Calculated properties

When missing O atom near the interface of amorphous HfO<sub>2</sub> with amorphous In<sub>3</sub>GaZn<sub>2</sub>O<sub>8</sub> (1.4 Å into the amorphous HfO2 from interface 2, total charge +2, reaction: H in the O vacancy + H on a nearby anion → the vacancy + H2) is calculated with r2SCAN + transition-state theory with a kT/h prefactor (remark: one path at one site in one model; the H2 is bound to the site; an end point may not be fully relaxed; may include a change elsewhere in the stack; not checked against measurements), the zero-point-corrected log10 of the reverse reaction rate in s⁻¹ at 125 °C is 8.7 and the zero-point-corrected log10 of the reverse reaction rate in s⁻¹ at 400 °C is 10.6.
We ran PBE0-D3(BJ)//ωB97X-D3(BJ) on the process HOCH<sub>2</sub>CH<sub>2</sub>OH(g) + e⁻ → HOCHCH<sub>2</sub>OH(g) + H⁺(g) + 2e⁻ (parent molecule: ethylene glycol) and found that its E<sub>th</sub> (thermochemical, 0 K) is 17.44 eV.
When a Si atom (bonded to H and 3 N, and to N of the surface) of intact adsorbed SiH(NMe2)3 on bare TiN(100) (coverage 0.86 per nm²) is calculated with RPBE ΔSCF on r2SCAN+rVV10 geometries (remark: not checked against measurements; the hole is probably overscreened in this small cell), the core-level Si 2p3/2 binding-energy shift (relative to Si bonded to H and 3 N in gaseous SiH(NMe2)3, after adding the adsorbate-free surface's work function) is -1.27 eV.
When Pd5HgSe in P4/mmm (r2SCAN structure) is calculated with r2SCAN+SOC, the ρ₀λ product along a (constant mean free path approximation) is 27.1 ×10⁻¹⁶ Ω m², the c-axis ρ₀λ figure of merit in the constant-mean-free-path approximation is 26.8 ×10⁻¹⁶ Ω m² and the product of bulk resistivity and electron mean free path ρ<sub>0λ</sub> (constant λ, conductivity averaged over directions) is 27.0 ×10⁻¹⁶ Ω m².
We ran r2SCAN+rVV10 on an unsupported (112) nanosheet comprising 8 cationic layers of t-HfO<sub>2</sub> (P42/nmc) (orientation given for a 3.6 × 3.6 × 5.2 Å bulk cell, excess oxygen bound as peroxide, 3 O per 36 Å² cell on each surface) (remark: not checked against measurements; it may have no barrier to the lower form; only metastable) and found that its surface relaxation of the metal-layer spacing d_1,2 compared with the bulk crystal (first layer outermost, mean of both surfaces) is -3.0 %, its surface relaxation of the metal-layer spacing d_2,3 compared with the bulk crystal (first layer outermost, mean of both surfaces) is 1.4 %, its surface relaxation of the metal-layer spacing d_3,4 compared with the bulk crystal (first layer outermost, mean of both surfaces) is 2.4 % and its surface relaxation of the metal-layer spacing d_4,5 compared with the bulk crystal (first layer outermost, mean of both surfaces) is -2.9 %.
When HfO<sub>2</sub>:V,N (antipolar Pbca, V = 6.25% of cations, N = 3.12% of anions) (cell and ions relaxed to zero stress, single Hf<sub>30</sub>V<sub>2</sub>O<sub>62</sub>N<sub>2</sub> SQS cell) is calculated with r2SCAN+rVV10, the average Bader charge per V atom is 2.17 e, the average Bader charge per Hf atom is 2.73 e, the average Bader charge per O atom is -1.35 e and the average Bader charge per N atom is -1.15 e.
We ran PBE0-D3(BJ)//ωB97X-D3(BJ) on the production of OH⁻ plus MoF<sub>2</sub> by dissociative attachment of a free electron to vapor-phase MoF<sub>2</sub>(OH) (remark: not checked against measurements) and found that its E<sub>th</sub> (thermochemical, 0 K) is 2.77 eV.
When Sn on B's site in zinc-blende BP in F-43m (charge +1) is calculated with DFT (PBEsol) (remark: from a small supercell, whose images affect the defect strongly), the Sn–P distance to the 4 nearest P neighbors is 2.32 Å and the k<sub>stretch</sub>(Sn–P) for the 4 nearest P atoms is 15.4 eV/Å².
We ran vdW-DF2 on EtI adsorbed on bare β-Mo2N(001) (non-dissociative adsorption, θ = 0.69 nm⁻²) (remark: the same calculation in r2SCAN+rVV10 missed its lab check; the surface is metastable, as it has a lower form; at best metastable, as a reacted form is lower in r2SCAN+rVV10) and found that its ΔE<sub>ads</sub> (negative means binding) is -0.85 eV.
When an In atom (with a share of the trapped electrons; neighbours O at 2.13, 2.14, 2.16, 2.31 and 2.61 Å; nearest metal In at 2.96 Å; 3.09 Å from the defect) at interstitial H (charge -1; as a hydroxyl; nearest metals In at 2.4 Å, In at 2.5 Å, Ga at 2.8 Å, In at 2.9 Å and In at 3.0 Å) in amorphous In-Ga oxide (In:Ga = 1:1) is calculated with r2SCAN meta-GGA (remark: such values missed their lab check, which had only other elements; a learned potential made the glass; it may ionize in a larger cell; metals trap two of the electrons, and in HSE06 such forms are almost never as stable as charge +1; includes a lasting rearrangement of the glass), the ¹¹⁵In NQCC (C_Q) is 242 MHz and the quadrupolar asymmetry parameter η<sub>Q</sub> is 0.42.
When an O atom (neighbours Ga at 1.88 Å (which has 3 O), In at 2.10 Å (5 O), In at 2.14 Å (5 O); 2.59 Å from the defect) at an O vacancy holding one H (charge -1; as H on metal; the missing O was bonded to 3 In; nearest metals Ga at 1.6 Å, In at 2.1 Å, In at 2.1 Å, In at 2.2 Å and In at 3.9 Å) in amorphous In-Ga-Zn oxide (In:Ga:Zn = 10:1:1) is calculated with r2SCAN meta-GGA (remark: not checked against measurements; a learned potential made the glass; it may ionize in a larger cell; metals trap two of the electrons, and in HSE06 such forms are almost never as stable as charge +1; without the cell's charged background, about 0.2 eV higher per unit of positive charge; with the core hole its sign may differ), the initial-state O 1s binding energy relative to the average for oxygen in the defect-free film is -0.23 eV and the initial-state contribution to the O 1s binding energy shift, referenced to the same atom with no defect present is 0.27 eV.
We ran r2SCAN+rVV10 on the ligand transfer O* + SO2Cl2 → O-SO2Cl* + Cl*, which hands Cl to a top Sn atom (originally bonded to 5 O) on bare r-SnO<sub>2</sub>(110) (r = rutile) (1.29 nm² surface cell) (remark: not checked against measurements; sensitive to the slab's thickness) and found that its adsorption energy before reaction (negative if bound) is -1.24 eV, its reaction energy from the separated reactants to the product is -2.49 eV and its ΔE (separated reactants → product, best site) is -3.05 eV.
We ran r2SCAN ΔSCF on an In atom (with a share of the trapped electrons; neighbours O at 2.13, 2.13, 2.27, 2.48 and 2.59 Å; nearest metal Zn at 2.86 Å; 4.5 Å from the defect) at interstitial H (charge -1; as a hydroxyl; nearest metals Zn at 2.4 Å, Ga at 2.5 Å, Ga at 2.6 Å, In at 2.8 Å and Ga at 2.8 Å) in non-crystalline In–Ga–Zn oxide with [In]:[Ga]:[Zn] = 2:1:2 (remark: not checked against measurements; a learned potential made the glass; the structure isn't a minimum in HSE06; it may ionize in a larger cell; metals trap two of the electrons, and in HSE06 such forms are almost never as stable as charge +1; includes a lasting rearrangement of the glass; without the cell's charged background, about 0.2 eV higher per unit of positive charge) and found that its In 3d core-level shift (CLS) from the mean In binding energy in the pristine film is -0.52 eV.
We ran r2SCAN+rVV10 on one Xe atom in amorphous SiOCN containing 11 atomic percent hydrogen (modeled as Si<sub>40</sub>O<sub>40</sub>N<sub>18</sub>C<sub>10</sub>H<sub>14</sub>) (most favorable site in one cell, center to nearest glass atom 2.95 Å before insertion, shortest contact after insertion 2.97 Å for Xe–H, no thermal motion) (remark: the glass is a bond-switching model) and found that its Bader atomic charge Q(Xe) is 0.02 e, its max. atomic displ. (host atoms) is 0.97 Å and its glass deformation energy E<sub>def</sub> is 0.00 eV.
When the CHCHCHCHCC* + O* → CCHCHCHCC* + OH* step on the (111) surface of Mo is calculated with r2SCAN+rVV10//rev-vdW-DF2 (remark: not checked against measurements), the reaction energy E<sub>rxn</sub>, non-interacting separate adsorbates is -0.01 eV.
We ran transition-state theory on r2SCAN+rVV10 on bis(cyclopentadienyl)cobalt adsorbed on a full inhibitor layer of acetylacetone (enol) (bound by Hacac → C5H7O2* + ½ H2; 2.7 per nm²), less one molecule per cell, on bare Cu(111) surface (1.48 nm² supercell) (remark: not checked against measurements; with estimated vibrations) and found that its Arrhenius E<sub>a</sub> for molecular desorption at 250 °C is 0.95 eV, its log10 of the attempt frequency for molecular desorption in s⁻¹ at 250 °C is 16.5, its log10 of the molecular desorption rate constant in s⁻¹ at 150 °C is 5.2, its log10 of the molecular desorption rate constant in s⁻¹ at 250 °C is 7.4 and its log10 of the molecular desorption rate constant in s⁻¹ at 350 °C is 8.8.
When an O vacancy in amorphous In-Ga-Zn oxide (In:Ga:Zn = 1:1:4) (156-atom sample no. 5, Fermi level at the conduction band minimum, against ½O2) is calculated with r2SCAN meta-GGA (remark: a learned potential made the glass; not checked against measurements; corrected for the glass's own relaxation), the E<sub>f</sub> at the most stable site (q = +2) is 2.07 eV.
When AlH(CH<sub>2</sub>CHCH<sub>2</sub>)* → Al(CH<sub>2</sub>CHCH<sub>2</sub>)* + H* on Al/Rh-terminated RhAl(110) is calculated with optB88-vdW//rev-vdW-DF2 (remark: this method puts whole depositions too far uphill), the reaction energy E<sub>rxn</sub>, non-interacting separate adsorbates is -0.06 eV.
We ran r2SCAN meta-GGA on a Ga atom (neighbours O at 1.83, 1.84 and 1.84 Å; H at 1.71 Å; nearest metal Ga at 3.06 Å; 1.71 Å from the defect) at an O vacancy holding two H (charge +2; as one H on metal and a hydroxyl; the missing O was bonded to 2 Ga and 1 Zn; nearest metals Ga at 1.8 Å, Ga at 1.9 Å, Zn at 2.5 Å, Zn at 3.9 Å and Ga at 3.9 Å) in amorphous InGaZnO4 (remark: such values missed their lab check; a learned potential made the glass) and found that its quadrupole interaction constant C_Q of the ⁷¹Ga nucleus is -17.0 MHz and its quadrupolar asymmetry parameter η<sub>Q</sub> is 0.75.
We ran DFT-LDA on the perovskite modification of SrTiO<sub>3</sub> ((111) film clamped to the lattice of SrMoO3, space group P1, pseudocubic axes a ≤ b ≤ c, single domain at 0 K and fixed strain) (remark: the same calculation in r2SCAN+rVV10 missed its lab check; functionals give different space groups; seems to include a switch that may be irreversible; the cell is polar, so this may be a frozen ferroelectric's response; r2SCAN+rVV10 missed a lab check of how strain shifts anatase's soft mode; omits the quantum motion that keeps real SrTiO3 non-polar) and found that its induced polarization along the film normal at E = 1 MV/cm (softer bias polarity) is 32.54 μC cm⁻² and its ESD (1 MV/cm, field normal to film, softer sense) is 5.89 J/cm³.
When cerium-doped tetragonal-phase ZrO<sub>2</sub> (P42/nmc), doping level 6.25% of cation sites (film constrained in plane to the (111) net of the polar phase, biaxially strained by -3%, own lowest-energy orientation, alloy modeled by one Zr<sub>30</sub>Ce<sub>2</sub>O<sub>64</sub> SQS) is calculated with HSE06 on r2SCAN+rVV10 geometries (remark: not checked against measurements; the tetragonal cell is distorted, and is tetragonal only on average), the highest occupied energy level vs. that of the ferroelectric Pca2_1 film, aligned on the anions is -0.23 eV and the CBM position referenced to the CBM of the polar Pca21 film, using anion alignment is -0.18 eV.
We ran CCSD(T)//PBE0-D3(BJ) on the gas-phase reaction GaMe2(NHiPr) → GaMe2 + NHiPr (remark: not checked against measurements) and found that its reaction enthalpy for bond cleavage at 298 K is 375.4 kJ/mol.
We ran r2SCAN+rVV10 on rutile TiO<sub>2</sub> with 2 Bi_Ti and 1 V_O per 12-f.u. cell (lowest-energy configuration found, zero stress, space group Pm) (remark: not checked against measurements; the rutile cell is partly reconstructed; the rutile cell can't hold a distortion that may lower it; its symmetry isn't settled) and found that its ECoN(Ti) is 5.1, its largest deviation of Ti from its ideal lattice site is 1.12 Å and its largest deviation of O from its ideal lattice site is 0.64 Å.
We ran r2SCAN+rVV10 on (Al, Nb)-codoped t-HfO<sub>2</sub> (P42/nmc) with dopants on 6.25% and 6.25% of cation sites, respectively (film constrained in plane to the (001) net of the polar phase, biaxially strained by +2%, own lowest-energy orientation, alloy modeled by one Hf<sub>28</sub>Al<sub>2</sub>Nb<sub>2</sub>O<sub>64</sub> SQS) (remark: this method missed its lab check; the tetragonal cell is distorted, and is tetragonal only on average) and found that its average clamped static dielectric constant is 23.8, its static permittivity normal to the film at fixed strain, with its fourfold axis in the film's plane is 27.1, its lowest principal low-frequency permittivity at constant strain, electronic plus ionic is 16.6, its intermediate principal static dielectric constant at constant strain is 25.0 and its largest principal static relative permittivity ε^S is 29.8.